C2SiTi (space group P-4m2) was studied in GGA-PBEsol, where its lowest optical phonon frequency at Γ (imaginary shown as negative) equals 137.5 1/cm.
Within r2SCAN+D3(BJ), YSbSe4 (space group P-1) (at 0.5 GPa) is found to have a lowest optical phonon frequency at Γ (imaginary shown as negative) of 49.26 1/cm.
Within r²SCAN, Ge4LuZr (space group Pm) is found to have a lowest optical phonon frequency at Γ (imaginary shown as negative) of 90.76 1/cm.
Within MACE-MPA-0 (machine-learned potential), delafossite AgInO2 (space group R-3m) (+2% uniaxial strain along [11-20], other dimensions held) is found to have a lowest optical phonon frequency at Γ (imaginary shown as negative) of 74.57 1/cm.
Within GGA-PBEsol, Hf4ScTi (space group Amm2) is found to have a lowest optical phonon frequency at Γ (imaginary shown as negative) of 88.17 1/cm.
LaYAuZn (space group F-43m) was studied in r²SCAN, where its lowest optical phonon frequency at Γ (imaginary shown as negative) equals 55.32 1/cm.
Within rigid-ion Morse (force field), hexagonal gadolinia (space group P-3m1) (+2.25% shear strain between [1-100] and [0001]) is found to have a lowest optical phonon frequency at Γ (imaginary shown as negative) of 87.96 1/cm.
Within DFT-LDA, Ti2SiC (space group P4/mmm) (+1% uniaxial strain along [100]) is found to have a lowest optical phonon frequency at Γ (imaginary shown as negative) of 55.01 1/cm.